Computed values

- amorphous mixed oxide of indium, gallium and zinc in the atomic proportions 3:1:2, Ga atom (bonded to 4 O at 1.85 to 1.88 Å), non-defective cell, melt-quench realization 1: LAK on r2SCAN geometries (remark: such values missed their lab check; a learned potential made the glass) ⁷¹Ga quadrupolar coupling constant C_Q 13.9 MHz
- amorphous form of Ga2O3, O atom (neighbours Ga at 1.84 Å (which has 4 O), Ga at 1.85 Å (4 O), Ga at 1.88 Å (4 O); 3.72 Å from the defect) at an O vacancy holding one H (charge +1; as H on metal; the missing O was bonded to 3 Ga; nearest metals Ga at 1.7 Å, Ga at 1.9 Å, Ga at 2.1 Å, Ga at 3.3 Å and Ga at 3.4 Å): HSE06 on r2SCAN geometries (remark: such values missed their lab check; a learned potential made the glass) ¹⁷O C_Q 6.52 MHz, quadrupole asymmetry parameter η 0.23
- HCOOH adsorbed on the clean MgO(100) surface, molecular adsorption, coverage 0.71 nm⁻²: rev-vdW-DF2//r2SCAN+rVV10 (remark: at best metastable, as a reacted form is lower in r2SCAN+rVV10) adsorption energy (negative if bound) -0.38 eV
- the aqueous cleavage of the Ge-Si bond of GeHF2-SiH3 (a cluster model of SiGe) by HF2⁻, 3 further explicit waters, etchant at 1 mol/L, associative path: r2SCAN-D4/SMD//B3LYP-D4 (remark: this method missed its lab check; the change with temperature is unreliable; B3LYP-D4 and ωB97M-V disagree, so the saddle may be misplaced; ωB97M-V's barriers for Ge and SiGe are far above those from measured etch rates) per-bond log10 TST rate (rate in s⁻¹) for 1 M etchant at T = 80 °C -7.9
- amorphous mixed oxide of indium, gallium and zinc in the atomic proportions 2:1:1, In atom (bonded to 5 O; 3.77 Å from the defect) at an O vacancy (charge 0; the missing O was bonded to 1 In, 1 Ga and 1 Zn; nearest metals Ga at 1.4 Å, In at 1.8 Å, Zn at 2.0 Å, In at 3.6 Å and In at 3.8 Å): r²SCAN (remark: such values missed their lab check, which had only other elements; a learned potential made the glass) ¹¹⁵In quadrupolar coupling constant C_Q -206 MHz, quadrupole asymmetry parameter η 0.40
- gaseous IrCl3Br, name: bromotrichloroiridium: r2SCAN-D4//ωB97X-D3(BJ) (remark: a ground state's spin is unsure) E_elec(S = 1/2) − E_elec(S = 3/2) 0.31 eV
- 3C-SiC, F_i, 1×10²⁰ cm⁻³ of defects in the +1 charge state, neglecting phonon-carrier scattering: r2SCAN + T-matrix and Boltzmann transport (remark: this method missed its lab check on dopants that give free carriers; the defect's scattering is probably a little low; may not be converged in the phonon mesh; rough, as an atom is too loosely held to be harmonic) 300 K lattice thermal conductivity with phonon MFPs boundary-limited to 20 nm 33.0 W/(m K), 300 K lattice thermal conductivity with phonon MFPs boundary-limited to 100 nm 81.2 W/(m K), 300 K lattice thermal conductivity with phonon MFPs boundary-limited to 1000 nm 156 W/(m K)
- bare monoclinic HfO2(-111), ordered monolayer of the alcohol C8H18O (R-OH → RO* + H*, R = octyl, H* on a surface anion), 4.58 molecules per nm², 2 per cell: r2SCAN+rVV10 on rev-vdW-DF2 geometries (remark: this kind of calculation missed its lab check; such changes were mostly too negative; protons moved, so the layer isn't quite the equation's product) work function shift ΔΦ on coating (vacuum-level step, excluding band bending) -1.46 eV
- H* + Ti(CH3)F3* → CH4* + TiF3* on Al-terminated Al3Ti(110): r2SCAN+rVV10//rev-vdW-DF2 (remark: the same calculation in rev-vdW-DF2 missed its lab check) ΔE‡ from the separately adsorbed reactants 0.95 eV
- hydroxylated m-ZrO2(-111) surface (4.5 bridging OH/nm²), bis(acetylacetonato)dioxomolybdenum adsorbed, 1.33 nm² surface unit cell: ωB97M-V//r2SCAN+rVV10 (remark: not checked against measurements; includes a rearrangement of the surface) E_ads of the molecule (negative = bound) -2.06 eV
- AlN (wurtzite), Sc content 41.7% of cation sites, cell and ions relaxed to zero stress, single Al28Sc20N48 SQS cell: HSE06 a-axis lattice constant 3.308 angstrom, unit-cell edge c 4.982 angstrom
- the reaction CHC* → CH* + C* on Ru(0001) precovered with 5.9 I per nm², 1.02 nm² cell: rev-vdW-DF2 (remark: this method missed its lab check on clean surfaces' barriers) activation barrier relative to the adsorbed reactant 1.13 eV, activation barrier for the back reaction starting from separately adsorbed products 1.44 eV, transition-state destabilization relative to the clean surface, both energies referenced to the gas (positive = less stable) 1.26 eV